| Compound | Symmetry | Case | Theory | Remark | Average electron effective mass [m0] |
|---|---|---|---|---|---|
| Li10SiP2Se12 | P42mc | - | DFT-PBEsol | - | 0.43 |
| Ba2ZnSeO6 | Fm-3m | - | DFT-HSE06 | - | 0.22 |
| Ba4Al6O12Te | I-43m | - | rMS-RPBEl | - | 0.39 |
| C4H6 | C2/m | - | TASK | - | 1.45 |
| ZnInGaSe3Te | P1 | under uniaxial strain of +1.2% in the [100] direction | DFT-r2SCAN | - | 0.16 |
| Pb3CdSSe3 | Imm2 | - | DFT-HSE06 | doubtful | 0.19 |
| H5NCl2 | Imm2 | [010], [001] shear strain component = +1.8% | r²SCAN+D3(BJ) | - | 0.46 |
| HgZn4SSe4 | I-4m2 | - | DFT-r2SCAN | - | 0.11 |
| Ga4Al3P4As3 | Imm2 | - | r²SCAN+SOC | - | 0.39 |
| chalcopyrite CuGaTe2 | - | under uniaxial strain of +1% in the [110] direction | DFT-HSE06 | - | 0.10 |
| Ba6SnO8 | Fm-3m | - | TASK | - | 0.49 |
| NaLiPb2S3 | Cm | - | DFT-r2SCAN | - | 0.40 |
| Al5PSb4 | R3m | - | OFR2 | - | 0.16 |
| LiCdPS4 | I-4 | - | DFT (LDA) | - | 0.40 |
| Zr3WN6 | Cmc21 | - | DFT-PBEsol | - | 0.88 |
| SrTiP2O8 | P-3m1 | - | BEEF-vdW | - | 1.26 |
| Sr2HfPtO6 | Fm-3m | at p = 10 GPa | DFT-r2SCAN | doubtful | 0.43 |
| Cs6OSe2 | P-3m1 | - | DFT-HSE06 | - | 0.33 |
| TiGeSi2O8 | P3 | - | DFT-r2SCAN | - | 3.59 |
| Ge5S4Se6 | C2/m | - | r²SCAN+D3(BJ) | doubtful: the gap is so narrow that the bands may be inverted | 0.31 |
| C6H11NSe5 | P1 | - | rVV10 | doubtful | 1.78 |
| W4Se5Te3 | Cm | +3.6% uniaxial strain along [010], other dimensions held | rev-vdW-DF2 | - | 0.53 |
| UBi2O6 | P-3m1 | - | DFT-HSE06 | - | 3.32 |
| half-Heusler TiNiGe | F-43m | under uniaxial strain of +1.6% in the [111] direction | DFT-HSE06 | - | 0.64 |